1. non-polar orthorhombic (Pbcn) HfO2 with Be on 6.25% of the cation sites and compensating vacancies on 3.12% of the O sites, stress-free, one quasi-random Hf30Be2O62 cell: r2SCAN+rVV10 effective coordination of Be atoms 3.0, mean bond distance of Be to its bonded neighbours 1.564 angstrom, effective coordination of Hf atoms 5.7, mean bond distance of Hf to its bonded neighbours 2.076 angstrom, effective coordination of O atoms 2.7, mean bond distance of O to its bonded neighbours 2.028 angstrom